HSE06 predicts that Mn on Si's site in 3C-SiC (space group F-43m) (3C polytype, charge +1, spin 1, about Td symmetry, nucleus: C with 3 Si at 1.91 Å and 1 Mn at 1.92 Å, 1.92 Å from the atom with the most spin, mean of 4 alike) (remark: may be spin-contaminated) has an A(¹³C) principal value (smallest in magnitude) of -23.9 MHz, an A(¹³C) principal value (second largest in magnitude) of -23.9 MHz, a largest-magnitude principal component of the carbon-13 HFC tensor of -41.4 MHz and a core contribution to A<sub>iso</sub>(¹³C) of 10.8 MHz.
HSE06 predicts that Sn on C's site next to a vacancy of C in C (space group Fd-3m) (charge +1, spin 1/2, about C2h symmetry, nucleus: C with 4 C at 1.54 to 1.56 Å, 4.49 Å from the atom with the most spin, mean of 4 alike) has an A(¹³C) principal value (smallest in magnitude) of 2.88 MHz, an A(¹³C) principal value (second largest in magnitude) of 2.95 MHz, a largest-magnitude principal component of the carbon-13 HFC tensor of 4.98 MHz and a core contribution to A<sub>iso</sub>(¹³C) of -0.57 MHz.